Simulation summary

Compound  Case  Theory  Remark  Result
interstitial C at the asymmetric 53° GB in hexagonal close-packed Ru with boundary planes (12 -10 -2 3)/(-4 -6 10 13)  site ranked 117 of 123 by stability with a machine-learned interatomic potential (1 = most stable), 0.77 solute atoms/nm²  PBEsol  not checked against measurements  segregation energy from its most stable site in bulk Ru (negative if bound) 0.73 eV
Br in place of one Rh atom 4.3 Å below the Rh(111) surface  -  rev-vdW-DF2  -  height of Br above the clean surface's top atoms -4.28 Å; displacement of Br from the lattice site 0.06 Å; distance from Br to the nearest Rh 2.73 Å; Bader charge of Br -0.09 e; largest displacement of a host atom 0.11 Å
electron-induced loss of a singly charged bromine cation from gas-phase SnClBr leaving neutral SnCl and 2 free electrons  -  PBE0-D3(BJ)//ωB97X-D3(BJ)  not checked against measurements  thermochemical threshold energy at 0 K 15.14 eV
pristine CoSi$_{2}$(111) terminated by a complete Si–Co–Si triple layer  surface Co atom (bonded to 7 Si, and to Cl of the adsorbate; 0.5 Å below the adsorbate-free surface's top heavy atom; one of 2 alike) beside reacted SOCl2 (split into OS (on Co and Si) and 2 × Cl (on Co and Si)), coverage 0.91 × 10¹⁴ cm⁻²  PBEsol ΔSCF on r2SCAN+rVV10 geometries  its lab check passed, but had no case like this; its calibration, in a metal, may not carry over; other products may be lower  core-level Co 2p3/2 binding energy (from the Fermi level, calibrated to one measured line) 778.34 eV